compound; symmetry; case; theory; remark; result
hexagonal IrCo3; P-6m2; -; r2SCAN meta-GGA; -; "near-Fermi-level density of states (DOS, window half-width ≈ 0.2 eV) 0.817 states/eV per atom; spin polarisation near the Fermi level -43.08 %; max. atomic spin moment ms 2.042 μ_B"
hexagonal TaWCN(11-20) surface; P-6m2; 5.8 Å slab; HSE06 hybrid DFT; -; near-Fermi-level density of states (DOS, window half-width ≈ 0.2 eV) 0.372 states/eV per atom
tetragonal V7Si(100) surface; I4/mmm; 4.2 Å slab; DFT-LDA; -; near-Fermi-level density of states (DOS, window half-width ≈ 0.2 eV) 1.180 states/eV per atom
Y2SiSe; R-3m; (10-10) surface, 4.7 Å film; r2SCAN+D3(BJ); -; near-Fermi-level density of states (DOS, window half-width ≈ 0.2 eV) 0.575 states/eV per atom
tetragonal Sn4BiTe5(110) surface; I4/m; 7.0 Å slab; r2SCAN meta-GGA; -; near-Fermi-level density of states (DOS, window half-width ≈ 0.2 eV) 0.350 states/eV per atom
rhombohedral BaCu2Al(10-10) surface; R-3m; 12.3 Å slab; DFT (PBEsol); doubtful; near-Fermi-level density of states (DOS, window half-width ≈ 0.2 eV) 0.559 states/eV per atom
rhombohedral Rh2NiAl4; R-3m; -; HSEsol; -; near-Fermi-level density of states (DOS, window half-width ≈ 0.2 eV) 0.227 states/eV per atom
orthorhombic Ra2AuO3(001) surface; Immm; 6.7 Å slab; MGGAC; -; near-Fermi-level density of states (DOS, window half-width ≈ 0.2 eV) 0.071 states/eV per atom
tetragonal NiSn4; P4/nbm; -; r2SCAN meta-GGA; doubtful: it relaxed to a cell whose proportions differ from the given one's by over 8%; near-Fermi-level density of states (DOS, window half-width ≈ 0.2 eV) 0.350 states/eV per atom
tetragonal TaW4(100) surface; I4/m; 14.2 Å slab; r2SCAN+SOC; -; near-Fermi-level density of states (DOS, window half-width ≈ 0.2 eV) 0.551 states/eV per atom
Ta3Ga2N; P4132; (001) surface, 5.2 Å film; r2SCAN meta-GGA; -; near-Fermi-level density of states (DOS, window half-width ≈ 0.2 eV) 0.569 states/eV per atom
monoclinic HfTaSSe3; Pm; isolated sheet, 1-layer; HSE06+D3(BJ); -; near-Fermi-level density of states (DOS, window half-width ≈ 0.2 eV) 0.236 states/eV per atom
V2Se3; P-1; (100) surface, 12.3 Å film; r2SCAN meta-GGA; not the ground state; "near-Fermi-level density of states (DOS, window half-width ≈ 0.2 eV) 0.311 states/eV per atom; spin polarisation near the Fermi level 100 %; max. atomic spin moment ms 2.181 μ_B"
tetragonal Ti2NbIn(110) surface; P4/mmm; 9.4 Å slab; DFT (PBEsol); -; near-Fermi-level density of states (DOS, window half-width ≈ 0.2 eV) 1.314 states/eV per atom
orthorhombic MnCoAlB2(010) surface; Amm2; 7.2 Å slab; HSEsol; -; "near-Fermi-level density of states (DOS, window half-width ≈ 0.2 eV) 0.196 states/eV per atom; spin polarisation near the Fermi level 28.35 %; max. atomic spin moment ms 3.398 μ_B"
Pt2AuSn6; P-31m; (10-10) surface, 17.3 Å film; r2SCAN meta-GGA; -; near-Fermi-level density of states (DOS, window half-width ≈ 0.2 eV) 0.440 states/eV per atom
monoclinic CaAu3Sn3(110) surface; P21/m; 8.0 Å slab; DFT (PBEsol); -; near-Fermi-level density of states (DOS, window half-width ≈ 0.2 eV) 0.371 states/eV per atom
tetragonal Ta3Al2; P4/mbm; -; DFT (PBEsol); -; "near-Fermi-level density of states (DOS, window half-width ≈ 0.2 eV) 0.312 states/eV per atom; polycrystalline shear modulus in the Voigt-Reuss-Hill approximation 116.1 GPa; Young's modulus (Voigt–Reuss–Hill average) 288.0 GPa; elastic stiffness coefficient c11 328.6 GPa; elastic stiffness coefficient c12 111.0 GPa; elastic stiffness coefficient c13 126.9 GPa"
Mg4Pt2PdAg; R-3m; (11-20) surface, 9.0 Å film; DFT (PBEsol); -; near-Fermi-level density of states (DOS, window half-width ≈ 0.2 eV) 0.362 states/eV per atom
orthorhombic Ir3Co; Imm2; -; HSE12s; -; "near-Fermi-level density of states (DOS, window half-width ≈ 0.2 eV) 0.402 states/eV per atom; spin polarisation near the Fermi level 2.72 %; max. atomic spin moment ms 2.573 μ_B"
hexagonal SrIn5; P6/mmm; -; r2SCAN+rVV10; -; near-Fermi-level density of states (DOS, window half-width ≈ 0.2 eV) 0.465 states/eV per atom
MgRh2; -; (10-10)-oriented film, roughly 13 angstroms thick; HSE12s; -; near-Fermi-level density of states (DOS, window half-width ≈ 0.2 eV) 0.483 states/eV per atom
tetragonal Co5Si(110) surface; P4/mmm; 9.1 Å slab; DFT (PBEsol); -; "near-Fermi-level density of states (DOS, window half-width ≈ 0.2 eV) 1.102 states/eV per atom; spin polarisation near the Fermi level -59.56 %; max. atomic spin moment ms 1.879 μ_B"
WCr; -; (001)-oriented film, approx. thickness 12 Å, V instead of the outermost W; DFT (PBEsol); doubtful; "near-Fermi-level density of states (DOS, window half-width ≈ 0.2 eV) 0.966 states/eV per atom; spin polarisation near the Fermi level 27.30 %; max. atomic spin moment ms 1.276 μ_B"